Simulation summary

Within r2SCAN+D4, As2 S2 Se1 in P21/c is found to have an E_form of -0.2 eV per atom. Within r2SCAN+rVV10, Br8 In6 Sn1(2-1-13) surface in R-3 is found to have a surface energy per unit area of 0.2 J m⁻². B3 Pd7(11-22) surface in P63mc was studied in GGA-PBEsol, where its surface energy per unit area equals 1.8 J m⁻². Within r²SCAN, O32 Sr23 Yb1 Zr4 in Cmmm is found to have a magnetic moment of 0.0 μ_B/atom.